Calculated properties

Q: What does HSE06 give for Cu7O4(TeO4)2(SO4)2 (space group P-1)?
A: The calculated band gap is 0.43 eV.

Task: estimate the HSE06 result for Ba2MnCmO6 (space group Fm-3m, #225).
Answer: calculated band gap 0.18 eV